Compound & Functional & Remark & Rate per path of exchange with a surface atom (25 °C) [s⁻¹] & Rate per path of exchange with a surface atom (100 °C) [s⁻¹] & Rate per path of exchange with a surface atom (250 °C) [s⁻¹] & Rate per path of exchange with a surface atom (400 °C) [s⁻¹] \\
\hline
isolated Mo_ad on Cu(110) (biaxial tension, ε = 3%) & transition-state theory on r2SCAN+rVV10 & not checked against measurements; the adatom is metastable, as it's lower once it enters or rearranges the surface; the prefactor is assumed, and may be tenfold off & 1.1e+08 & 7.3e+08 & 6.5e+09 & 2.2e+10 \\